DFT results

With DFT (r2SCAN), we obtain for monoclinic As2 Ba2 Ni1 in C2/c, #15 a net spin moment of 0.00 μB/atom.
With DFT (r2SCAN), we obtain for monoclinic Ge1 In2 O2 in P2_1/m, #11 a net spin moment of 0.00 μB/atom.
Calculations on rhombohedral Bi6 Na1 Zn1 in R3m, #160 with r2SCAN+rVV10 yield a net spin moment of 0.00 μB/atom.
With r2SCAN+U, we obtain for orthorhombic O6 W2 Zn1 in Pmn2_1, #31 a net spin moment of 0.00 μB/atom.
With r2SCAN+rVV10, we obtain for monoclinic Mo1 N1 O7 Se1 in P2_1/c, #14 a net spin moment of 0.00 μB/atom.
With DFT (r2SCAN), we obtain for monoclinic N4 Sr2 Ti1 Zn2 in P2_1/m, #11 a net spin moment of 0.00 μB/atom.
Calculations on orthorhombic F4 Fe1 Pd1 in Cmmm, #65 with r2SCAN+U yield a net spin moment of 0.33 μB/atom.
With DFT (r2SCAN), we obtain for monoclinic Mo5 Si2 in C2/c, #15 a net spin moment of 0.00 μB/atom.
With DFT (r2SCAN), we obtain for cubic Co7 Pt1 in Fm-3m, #225 a net spin moment of 1.73 μB/atom.
With DFT (r2SCAN), we obtain for Ag3ZnO2 in P21/m a net spin moment of 0.00 μB/atom.
Calculations on monoclinic O5 Pb2 Ti1 in Pc, #7 with r2SCAN+rVV10 yield a net spin moment of 0.00 μB/atom.
With DFT (r2SCAN), we obtain for cubic Co2 In1 Sc1 in Fm-3m, #225 a net spin moment of 0.00 μB/atom.